ZnS in F-43m, #216, Frank partial at the edge of a vacancy-type faulted loop, 1/3⟨111⟩ partial dislocation, line along ⟨110⟩, fault in the (111) plane, core configuration of lowest energy found, periodic dipoles with 19 Å between cores by r2SCAN (remark: not checked against measurements) -> lower end of the bond-angle range at the Zn core 71 degrees, widest bond angle at the zinc core 152 degrees, lowest Voronoi volume change per atom with respect to the bulk, Zn core -8.2 %, max. ΔV/V_bulk of the atomic Voronoi cells at the Zn core 9.4 %